1. Fr₂HgTe₂ (C2/m, monoclinic): r2SCAN+rVV10 average Bader volume of Fr 45.9 Å^3, average Bader volume of Hg 37.0 Å^3, average Bader volume of Te 52.9 Å^3
2. LaYRhPd (F-43m, cubic): DFT (r2SCAN) formation energy per atom -0.77 eV/atom